First-principles data

| Crystal | Symmetry | Theory | Remark | Result | observed |
|---|---|---|---|---|---|
| rock salt titanium carbide | - | optB86b-vdW | - | cell length a 4.316 Å | a = 4.32 Å |
| zirconium tetrachloride | #13 | B3LYP | it relaxed far from the starting structure | formation energy per atom -2.05 eV/atom | formation enthalpy = -980 kJ/mol (monoclinic) |